| Compound | System | Theory | Remark | C$_{Q}$(⁴⁷Ti) [MHz] |
|---|---|---|---|---|
| rutile TiO$_{2}$ | substitutional silver on the titanium site (AgTi), charge 0, spin 1/2, about D2h symmetry, nucleus: Ti with 6 O at 1.92 to 2.02 Å, 2.97 Å from the atom with the most spin, mean of 2 alike | PBEsol on HSE06 geometries | not checked against measurements; this charge is never the stable one | -21.9 |